DFT results

Calculations on Ni3C [R-3c] with PBEsol yield a lattice constant a of 4.531 Å and a lattice constant c of 12.80 Å. In the lab, Ni3C (R-3c) shows a = 4.583, c = 12.99 Å (trigonal).
With PBE, we obtain for gallium replacing aluminum in H-phase Ti2AlC (sublattice concentration 1/8) a lattice constant a of 3.069 Å, a lattice constant c of 13.71 Å, a mean distance from the doped site to its 12 nearest neighbours of 2.974 Å and a change in volume per atom of -0.149 %.
With PBE, we obtain for bismuth replacing cadmium in CdSnS3 [R-3, rhombohedral] (sublattice concentration 1/6) a lattice constant a of 6.676 Å, a lattice constant c of 18.25 Å, a mean distance from the doped site to its 3 nearest neighbours of 2.784 Å and a change in volume per atom of 2.670 %.
With r²SCAN, we obtain for gallium replacing aluminum (14-fold site) in ZrMn4Al8 [I4/mmm, tetragonal] (x_Ga = 6.25%) a lattice constant a of 8.634 Å, a lattice constant c of 4.844 Å, a mean distance from the doped site to its 14 nearest neighbours of 2.827 Å and a change in volume per atom of -0.023 %.
Calculations on Mg3S2Se [P-3m1, trigonal] with LDA yield a lattice constant a of 3.693 Å and a lattice constant c of 9.042 Å.
Calculations on O substituting for N in Ca2NH [P-3m1] (1 in 9) with PBE yield a lattice constant a of 3.503 Å, a lattice constant c of 6.112 Å, a mean distance from the doped site to its 6 nearest neighbours of 2.425 Å and a change in volume per atom of -1.064 %.
Calculations on Br substituting for Te (6-fold site) in GeBi2Te4 [R-3m] (1 in 16) with rev-vdW-DF2 yield a lattice constant a of 4.385 Å, a lattice constant c of 41.11 Å, a mean distance from the doped site to its 6 nearest neighbours of 3.198 Å and a change in volume per atom of 0.322 %.
With r2SCAN+rVV10, we obtain for MoPI [P63mc] a lattice constant a of 3.389 Å, a lattice constant c of 12.67 Å, a density of 6.688 g/cm³, a mean distance to the nearest neighbour of 2.559 Å and a mean spacing of the layers of 6.335 Å.